First-principles data

Within r2SCAN, Ba4Mg3Cd [#123] is found to have a bulk modulus K of 18 GPa.

Within MACE-MPA-0 (machine-learned potential), Ta5Mn4Ni [#123] ((001) plane strained biaxially by +1%) is found to have a strain energy per atom of 3.209 meV atom⁻¹ and an average of the two in-plane principal stresses (tension taken as positive) of 3.572 GPa.